DFT results

Task: estimate the TM result for ZnCd<sub>5</sub>STe<sub>5</sub> (#156).
Answer: hole effective mass (harmonic mean over directions) 0.234 m0